Simulation summary

TiNbCSn [P-3m1] was studied in DFT (PBEsol), where its density of states within about 0.4 eV of the Fermi level equals 0.506 states/eV per atom. Within DFT (PBEsol), Mo replacing Mn in AlGaMn [Amm2] (substituted fraction x = 1/12) is found to have a density of states within about 0.4 eV of the Fermi level of 0.541 states/eV per atom, a spin polarisation near the Fermi level of 0.40 %, a net spin moment of the cell of 12.22 μB and a largest spin moment on one atom of 1.751 μB. AuPd3W [Cm] was studied in DFT (r2SCAN), where its density of states within about 0.4 eV of the Fermi level equals 0.444 states/eV per atom and its energy of mixing from WPd4 and WAu4 in the I4/m structure equals -87.58 meV/atom. B replacing C (site 1 of 6) in CrMo3Ta2C6 [P3m1] (substituted fraction x = 1/24) was studied in hybrid DFT (HSE06), where its density of states within about 0.4 eV of the Fermi level equals 0.349 states/eV per atom.